Calculated properties

Rb3TlCu2Nb2O2Te6 (space group P-1, #2) | r²SCAN | bulk modulus 14 GPa
La10Os7Ir3Si10 (space group P21, #4) | r²SCAN | bulk modulus 103 GPa
Pt3Ag2Au4 (space group P-3m1, #164) | r2SCAN+rVV10 | bulk modulus 190 GPa
LaRhGe (space group P4/nmm, #129) | r²SCAN | bulk modulus 65 GPa
Ti3W2Si3O (space group P63/mcm, #193) | r²SCAN | bulk modulus 222 GPa
AlO(OH) (space group Cmc21) | r²SCAN | bulk modulus 111 GPa; vs experimental value: AlO(OH) (phase not stated): bulk modulus 134 GPa
Sr3SnSe2S2 (space group P31, #144) | r2SCAN+rVV10 | bulk modulus 43 GPa
Y3Ni2ZnN (space group Fd-3m, #227) | r²SCAN | bulk modulus 109 GPa